Calculated properties

cinnabar CdTe (P3121), +1.2% shear strain between [11-20] and [0001] / DFT-PBEsol / average nearest-neighbor distance: 2.822 angstrom / minimum first-shell coordination distance d$_{min}$ of Cd: 2.820 angstrom / maximum first-shell bond length around cadmium: 2.835 angstrom
FePd$_{4}$Au (Pmmm, No. 47), spins up-up-down-down / DFT-PBEsol / average nearest-neighbor distance: 2.670 angstrom
CuF$_{3}$ (C2/m, No. 12), +4.5% shear strain between [010] and [001] / r²SCAN+D3(BJ) / average nearest-neighbor distance: 1.901 angstrom / minimum first-shell coordination distance d$_{min}$ of F: 1.900 angstrom / maximum first-shell bond length around fluorine: 1.903 angstrom
ordered In$_{0.6}$Sc$_{0.4}$N (C2/m, No. 12), +3% uniaxial strain along [001], other dimensions held / DFT-r2SCAN / average nearest-neighbor distance: 2.298 angstrom / minimum first-shell coordination distance d$_{min}$ of Sc: 2.271 angstrom / maximum first-shell bond length around scandium: 2.343 angstrom
BaZnPb$_{6}$ (P4/mmm, No. 123), on the lattice of BaZnIn6 / DFT-r2SCAN / average nearest-neighbor distance: 2.985 angstrom / mean distance between the lead site and the 5 closest atoms: 2.928 angstrom
Ba6Se4S (C2/m), +2% biaxial strain in the (100) plane, other dimensions held / DFT-r2SCAN / average nearest-neighbor distance: 3.297 angstrom / minimum first-shell coordination distance d$_{min}$ of S: 3.239 angstrom / maximum first-shell bond length around sulfur: 3.305 angstrom
TiAu2 (I4/mmm), +1.5% biaxial strain in the (110) plane, other dimensions held / DFT-PBEsol / average nearest-neighbor distance: 2.805 angstrom / minimum first-shell coordination distance d$_{min}$ of Ti: 2.805 angstrom / maximum first-shell bond length around titanium: 2.896 angstrom
Ga$_{2}$S$_{3}$ (I4$_{1}$md, No. 109), +2% uniaxial strain along [001], other dimensions held / DFT-HSE06 / average nearest-neighbor distance: 2.252 angstrom / minimum first-shell coordination distance d$_{min}$ of S: 2.218 angstrom / maximum first-shell bond length around sulfur: 2.348 angstrom
Cu$_{2}$Al (Immm, No. 71) / DFT-PBEsol / average nearest-neighbor distance: 2.524 angstrom / unit-cell edge length a: 2.891 angstrom / cell length b: 3.157 angstrom / c-axis length: 8.065 angstrom / mean distance between the copper site and the 12 closest atoms: 2.614 angstrom
FeGa$_{3}$ (P4$_{2}$/mnm, No. 136), +6.75% shear strain between [100] and [001] / DFT-r2SCAN / average nearest-neighbor distance: 2.352 angstrom / minimum first-shell coordination distance d$_{min}$ of Ga: 2.330 angstrom / maximum first-shell bond length around gallium: 2.558 angstrom
monoclinic In$_{2}$Ge$_{2}$O$_{7}$, -3.6% biaxial strain in the (100) plane / DFT-HSE06 (remark: doubtful: two programs disagree under PBEsol) / average nearest-neighbor distance: 1.798 angstrom / minimum first-shell coordination distance d$_{min}$ of O: 1.719 angstrom / maximum first-shell bond length around oxygen: 1.736 angstrom
brookite TiO2 (Pbca), +6.75% shear strain between [010] and [001] / DFT-r2SCAN / average nearest-neighbor distance: 1.878 angstrom / minimum first-shell coordination distance d$_{min}$ of O: 1.861 angstrom / maximum first-shell bond length around oxygen: 2.164 angstrom
Sr$_{2}$Au$_{6}$Ge (Fm$\bar{3}$m, No. 225), on the lattice of Sr2Au6Sn / DFT-r2SCAN / average nearest-neighbor distance: 2.815 angstrom / mean distance between the germanium site and the 6 closest atoms: 2.656 angstrom
Cd$_{6}$SnSSe$_{6}$ (R3m, No. 160), on the lattice of Pb6SnSSe6 / DFT-PBEsol / average nearest-neighbor distance: 2.652 angstrom / mean distance between the cadmium site and the 6 closest atoms: 3.091 angstrom
LuAlC (Cmcm, No. 63), on the lattice of YAlC / DFT-r2SCAN / average nearest-neighbor distance: 2.188 angstrom / mean distance between the lutetium site and the 4 closest atoms: 2.458 angstrom
TaCoNiAl$_{5}$ (Pmm2, No. 25), on the lattice of TaNbNiAl5 / DFT-r2SCAN / average nearest-neighbor distance: 2.639 angstrom / mean distance between the cobalt site and the 12 closest atoms: 2.733 angstrom
ordered RbCdP$_{0.5}$As$_{0.5}$ (P3m1, No. 156), on the lattice of Rb2Ge2PAs / DFT-PBEsol / average nearest-neighbor distance: 2.727 angstrom / mean distance between the cadmium site and the 3 closest atoms: 2.452 angstrom
Ta2Nb3 (I4/mmm), on the lattice of Ta2Mo3 / DFT-r2SCAN / average nearest-neighbor distance: 2.768 angstrom / Nb-site bond distance averaged over the first neighbor shell: 2.915 angstrom
Ba2CdBi2 (Cmc21), on the lattice of Ba2MgBi2 / DFT-r2SCAN / average nearest-neighbor distance: 3.226 angstrom / mean distance between the cadmium site and the 4 closest atoms: 3.077 angstrom
Hf2Pt6B (Fm-3m), on the lattice of Ti2Pt6B / DFT-r2SCAN / average nearest-neighbor distance: 2.265 angstrom / mean distance between the hafnium site and the 12 closest atoms: 2.864 angstrom
Ge2TeSe (P4/mmm), +1% uniaxial strain along [110], other dimensions held / r²SCAN+rVV10 / average nearest-neighbor distance: 2.890 angstrom / minimum first-shell coordination distance d$_{min}$ of Te: 2.890 angstrom / maximum first-shell bond length around tellurium: 2.919 angstrom
Co$_{4}$Cu$_{3}$ (I4/mmm, No. 139), on the lattice of Co4Pd3 / DFT-PBEsol / average nearest-neighbor distance: 2.505 angstrom / mean distance between the copper site and the 12 closest atoms: 2.639 angstrom
Lu$_{2}$Si$_{2}$O$_{7}$ (C2/m, No. 12), +2.25% shear strain between [001] and [010] / DFT-HSE06 / average nearest-neighbor distance: 1.730 angstrom / minimum first-shell coordination distance d$_{min}$ of Si: 1.623 angstrom / maximum first-shell bond length around silicon: 1.633 angstrom
HfZr$_{2}$S$_{6}$ (P$\bar{3}$1m, No. 162), on the lattice of HfTi2S6 / r²SCAN+D3(BJ) / average nearest-neighbor distance: 2.502 angstrom / mean distance between the zirconium site and the 6 closest atoms: 2.520 angstrom
GaAl$_{4}$N$_{2}$As$_{3}$ (I$\bar{4}$m2, No. 119), on the lattice of InAl4N2As3 / DFT-r2SCAN / average nearest-neighbor distance: 2.200 angstrom / mean distance between the gallium site and the 4 closest atoms: 2.403 angstrom
KRuO$_{3}$ (R$\bar{3}$, No. 148), +4.5% biaxial strain in the (0001) plane, other dimensions held / DFT-r2SCAN / average nearest-neighbor distance: 2.118 angstrom / minimum first-shell coordination distance d$_{min}$ of Ru: 1.983 angstrom / maximum first-shell bond length around ruthenium: 1.993 angstrom
CaSbO$_{3}$ (C2/m, No. 12), on the lattice of SrSbO3 / DFT-HSE06 / average nearest-neighbor distance: 2.131 angstrom / mean distance between the calcium site and the 5 closest atoms: 2.463 angstrom
PtBi$_{2}$SnO$_{6}$ (R3, No. 146), on the lattice of PtIn2SnO6 / DFT-r2SCAN / average nearest-neighbor distance: 2.102 angstrom / mean distance between the bismuth site and the 6 closest atoms: 2.357 angstrom
W$_{5}$Ge$_{3}$ (I4/mcm, No. 140), -3% biaxial strain in the (001) plane, other dimensions held / DFT-r2SCAN / average nearest-neighbor distance: 2.507 angstrom / minimum first-shell coordination distance d$_{min}$ of Ge: 2.507 angstrom / maximum first-shell bond length around germanium: 2.843 angstrom
Ti2Cr2CN3 (Cmm2), +1.5% uniaxial strain along [001], other dimensions held / DFT-r2SCAN / average nearest-neighbor distance: 2.067 angstrom / minimum first-shell coordination distance d$_{min}$ of Cr: 2.027 angstrom / maximum first-shell bond length around chromium: 2.185 angstrom
Zn$_{9}$Se$_{8}$ (Fm$\bar{3}$m, No. 225), on the lattice of Co9Se8 / DFT-PBEsol / average nearest-neighbor distance: 2.247 angstrom / Zn-site bond distance averaged over the first neighbor shell: 2.390 angstrom
stannite Cu2HgGeS4 (I-42m), -3% biaxial strain in the (110) plane, other dimensions held / DFT-HSE06 / average nearest-neighbor distance: 2.264 angstrom / minimum first-shell coordination distance d$_{min}$ of Hg: 2.512 angstrom / maximum first-shell bond length around mercury: 2.520 angstrom